Computed values

compound, case, method, Bader charge of Ge (mean over 3 atoms 2.4 Å from the defect's centre) [e], Bader charge of Ge (one atom 2.7 Å from the defect's centre) [e], Bader charge of Ge (mean over 3 atoms 3.7 Å from the defect's centre) [e], Bader charge of Ge (mean over 3 atoms 4.0 Å from the defect's centre) [e], Bader charge of Ge (mean over 3 atoms 4.3 Å from the defect's centre) [e], Bader charge of Ge (mean over 3 atoms 4.4 Å from the defect's centre) [e]
diamond-cubic germanium, "substitutional S, defect charge 0, lattice constants taken from experiment", r2SCAN, 0.26, 0.01, 0.02, 0.00, 0.01, -0.01